Formula, Symmetry, Case, Theory, Remark, Result
gas-phase ligand exchange PtH2(MeCp)(CH3) + BH3 → PtH3(MeCp) + BH2CH3, -, -, ωB97M-V//ωB97X-D3(BJ), -, "κ_Eckart (highest TS, 100 °C) 1.1; κ_Eckart (highest TS, 200 °C) 1; κ_Eckart (highest TS, 300 °C) 1; κ_Eckart (highest TS, 400 °C) 1"
clean (110)-oriented InP surface, -, "reaction As (adatom) + P (top layer) → As (top layer) + P (adatom) (an adatom's exchange into the top layer), surface cell area 1.47 nm²", r²SCAN+rVV10, -, ΔE_ZPE of activation -0.01 eV
amorphous Ta2O5 with a surface OH density of 4.7 nm⁻², -, "surface Ta atom (bonded to 5 O, and to Cl of the adsorbate; 1.9 Å below the adsorbate-free surface's top heavy atom) beside intact adsorbed HfCl4, adsorbed at an areal density of 0.79/nm²", r²SCAN+rVV10, "one small patch, and a learned potential made the glass; the surface is metastable, as it has a lower form", smallest bond length d(Ta–O) 1.87 angstrom; largest bonded Ta–O distance 2.12 angstrom; d(Ta–Cl_ads) 2.62 angstrom
wurtzite AlN, P63mc, "Be on Al's site next to Ti on Al's site, charge 0", DFT (r2SCAN), -, "Q_N (Bader, single atom at r = 1.2 Å from the defect centre) -2.05 e; Q_N (Bader, single atom at r = 1.9 Å from the defect centre) -2.39 e; average net Bader charge of 2 nitrogen atoms at a distance of 2.5 Å from the defect centre -2.15 e; average net Bader charge of 2 aluminum atoms at a distance of 2.7 Å from the defect centre 2.40 e; average net Bader charge of 2 nitrogen atoms at a distance of 2.9 Å from the defect centre -2.40 e; Q_N (Bader, single atom at r = 3.3 Å from the defect centre) -2.16 e"
"hydroxylated monoclinic ZrO2(-111), with 2.3 terminal OH, 2.3 bridging OH and 2.3 H2O per nm²", -, "reaction O-H* + ZrCp(NMe2)3 → O-Zr(C5H5)(NMe2)2* + HNMe2 (first ligand exchange), 1.33 nm² cell", rev-vdW-DF2//r²SCAN+rVV10, not checked against measurements; includes a rearrangement after desorption, ΔE_des of the gaseous product -0.34 eV
Pd2Si, P-62m, "Ti on Pd's site, the lowest of the inequivalent sites", optB86b-vdW on r²SCAN geometries, not checked against measurements, "Ti impurity formation energy, referenced to bulk Ti and bulk Pd 0.13 eV"
a-ZrO2-coated a-Al2O3, -, Zr atom (bonded to 7 O at 1.99 to 2.35 Å; 2.0 Å from the defect's centre; 2.4 Å into the amorphous ZrO2 from the interface) at an O vacancy (charge +2; 4.2 Å into the amorphous ZrO2 from the interface) in a stack, PBEsol ΔSCF on HSE06 geometries, atoms' shifts narrowly missed their lab check; one small model of the interface; includes a wider rearrangement of the stack; atoms move off their sites, "Zr 3d BE shift (reference: mean peak position inside the amorphous ZrO2, defect absent) 0.52 eV; initial-state component of the Zr 3d binding-energy shift, referenced to the average peak position inside the pristine a-ZrO2 0.53 eV; ΔBE(Zr 3d), final-state component, w.r.t. avg. BE inside defect-free a-ZrO2 -0.01 eV"
Fe dissolved interstitially in low-k organosilicate glass (SiCOH) with two CH3 groups for every three Si, -, "-1 charge state, Fermi level at the middle of the gap, averaged over supercells using the most stable site in each", r²SCAN+rVV10 on r²SCAN geometries, not checked against measurements; the glass is a bond-switching model, solution energy referenced to bulk Fe 5.44 eV; insertion energy relative to an isolated Fe atom 0.55 eV
2×1 reconstruction of clean Si0.25Ge0.75(001), -, "band of the bend of SiH bonded to two Ge and Si (the lower in wavenumber of 2 such; one mode per cell) at the reacting site after the step BH3(g) → BH2* + H* (at the two atoms of one dimer (bare Si and bare Si)), 2.5 nm² supercell", rev-vdW-DF2, the product may have lower forms, ν̃_harm 522 cm⁻¹
"first TS of the aqueous HfF3-OHf(OH)3 + HCl reaction (Hf-O bond breaking, cluster model of HfO2)", -, "3 further explicit waters, etchant at 1 mol/L, its parts already together, a path on which the metal first binds the new group; at this point: Hf-Cl forms", B3LYP-D4/C-PCM, -, length of the Hf–O bond to the leaving group 2.081 angstrom; imaginary frequency (absolute value) 47 cm⁻¹; hafnium–chlorine separation along the forming bond 3.632 angstrom; angle between the forming bond and the leaving-group bond 72 °
"indium zinc oxide (amorphous, 1 In per 3 Zn)", -, "Zn atom (bonded to 4 O; 3.45 Å from the defect) at interstitial H (charge -1; as a hydroxyl; nearest metals Zn at 2.3 Å, Zn at 2.4 Å, Zn at 2.5 Å, Zn at 2.5 Å and Zn at 2.5 Å)", LAK on r²SCAN geometries, "such values missed their lab check; a learned potential made the glass; it may ionize in a larger cell; metals trap two of the electrons, and in HSE06 such forms are almost never as stable as charge +1", electric quadrupole interaction constant C_Q(⁶⁷Zn) 17.9 MHz
gaseous SbI3, -, name: antimony triiodide, binary-encounter-Bethe (BEB) theory on G0W0 levels//ωB97X-D3(BJ), not checked against measurements, ⟨σ_ion v⟩ for Maxwellian electrons at kT_e = 2 eV 1.4e-15 m³/s; ⟨σ_ion v⟩ for Maxwellian electrons at kT_e = 3 eV 9.4e-15 m³/s; ⟨σ_ion v⟩ for Maxwellian electrons at kT_e = 5 eV 5e-14 m³/s; ⟨σ_ion v⟩ for Maxwellian electrons at kT_e = 10 eV 2.1e-13 m³/s
Ta-site B in amorphous Ta50C25N25, -, "mean across local environments, one per site", PBEsol on r²SCAN geometries, not checked against measurements; a learned potential made the glass; some hops differ from the host atom's; only 1 site gave a value; sites were chosen for an easy hop of the host's atom, binding energy to a neighboring Ta vacancy (positive = attractive) -0.53 eV; activation energy offset from tantalum self-diffusion by vacancy hopping (migration energy difference minus vacancy binding energy) 0.38 eV
"indium zinc oxide (amorphous, 5 In per 1 Zn)", -, "O atom (bonded to 2 In and 2 Zn; 3.90 Å from the defect) at an O vacancy (charge 0; the missing O was bonded to 3 In; nearest metals In at 1.8 Å, In at 1.9 Å, In at 2.2 Å, Zn at 3.4 Å and Zn at 3.5 Å)", HSE06 on r²SCAN geometries, such values missed their lab check; a learned potential made the glass; it may ionize in a larger cell; includes a lasting rearrangement of the glass, C_Q (e²qQ/h) of ¹⁷O 3.64 MHz
wurtzite ZnO, #186, "Cu_Zn–Al_Zn center, charge +1, spin 1/2, about Cs symmetry, nucleus: Cu with 4 O at 1.92 to 2.18 Å, part of the defect and with the most spin", hybrid DFT (HSE06), "transition-metal guests' couplings missed their lab check; the orbital term is left out, and may be large", dipolar ⁶³Cu hyperfine coupling A_dip (A∥ = A_iso + 2A_dip) -288 MHz
bare GaN(10-10), -, "ordered monolayer of the amine C12H27N (R-NH2 → RNH2*, R = dodecyl), 2.43 molecules per nm², 2 per cell", r²SCAN+rVV10 on rev-vdW-DF2 geometries, "not checked against measurements; protons moved, so the layer isn't quite the equation's product", "ΔE_rxn per molecule (vs uncoated surface + gas, negative if favourable) -2.99 eV"
an extra N atom in amorphous Ti35Si22N43, -, "mean over cells, at the highest saddle of the easiest endless path", DFT (r2SCAN), a learned potential made the glass, shortest N–host distance 1.75 angstrom; nearest-neighbour count of N 4
HfO2/SiO2 on Si(001), -, O atom (bonded to 3 Hf at 2.03 to 2.19 Å; 2.4 Å from the defect's centre; 3.3 Å into the amorphous HfO2 from the SiO2/HfO2 interface nearest the channel's upper face) at an O vacancy (charge +1; spin moment 1 μB; 2.7 Å into the amorphous HfO2 from the SiO2/HfO2 interface nearest the channel's upper face) in a stack, hybrid DFT (HSE06), one small model of the interface, net charge on O from ground-state IAO population analysis -0.75 e
unsupported 8-cation-layer (101) slab cleaved from ferroelectric o-HfO2 (Pca21), -, "polar axis ∥ c, H2O adsorbed on both sides (4 per side per 36 Å² cell), the positive side losing 1 H⁺ per cell to the negative side", LDA on r²SCAN+rVV10 geometries, not checked against measurements; the bare film is only metastable, H2O uptake energy per cell with respect to the clean slab (negative values favor uptake) -14.546 eV
"indium gallium oxide (amorphous, 1 In per 5 Ga)", -, "O atom (bonded to 3 Ga at 1.89 to 2.03 Å), quenched, defect-free, sample ID 4", HSE06 on r²SCAN geometries, such values missed their lab check; a learned potential made the glass, C_Q (e²qQ/h) of ¹⁷O 5.88 MHz
O vacancy in the vicinity of the a-SiO2/a-Al2O3 interface, -, "6.1 Å into the amorphous SiO2 from interface 1, total charge 0, reaction: among the atoms of Si-Si + HF, a step that breaks F-H and forms Si-H and Si-F", HISS, one path at one site in one model; may include a change elsewhere in the stack; the reactants have a lower arrangement; not checked against measurements, reaction energy -4.47 eV
amorphous InGaZnO4 cooled from the melt at 3 K/ps, -, "O atom (bonded to 2 In and 2 Zn at 1.88 to 2.43 Å), quenched, defect-free, sample ID 6", DFT (r2SCAN), such values missed their lab check; a learned potential made the glass, C_Q (e²qQ/h) of ¹⁷O 4.19 MHz; EFG tensor asymmetry 0.31
interstitial H in amorphous In-Sn oxide (In:Sn = 9:1), -, 153-atom sample no. 1, DFT (r2SCAN), "a learned potential made the glass; the activation energy is too high, to judge by measurements on In-Ga-Zn oxides", "long-range migration enthalpy E_m from the ground-state site, q = +1 1.31 eV"
Co at the coincidence interface of Rh(111) with Ti(0001), -, "one solute atom per 1.00 nm², matched at 16:13 surface cells, rotated by 13.9°, Ti strained by 1.6% and 1.6%", DFT (PBEsol), "not checked against measurements; an idealized interface, with no sites tried inside the Ti; a lower structure may exist", "ΔE_seg for the most stable segregation site, bulk Rh substitutional reference (negative = attractive) -0.07 eV"